DFT results

| Crystal | Case | Functional | Remark | Energy change on moving the solute from a substitutional site in bulk HfO₂ to the most stable segregation site [eV] |
|---|---|---|---|---|
| monoclinic HfO₂ (011) twin boundary, La on Hf site | charge -1, one solute atom per 1.13 nm² | DFT-r2SCAN | not checked against measurements; no finite-size charge correction; the two grains differ in potential | -1.45 |